Calculated properties

Calculations on CuAgGa4As2Te4 (space group C222) (at 8 GPa) with HSE yield a unit-cell parameter a of 5.700 angstrom, a length of lattice vector b of 17.77 angstrom, a cell length c of 5.704 angstrom, a calculated density of 6.383 g cm⁻³, an average nearest-neighbor distance of 2.457 angstrom and a shortest Ga–X distance (X in the first shell) of 2.404 angstrom.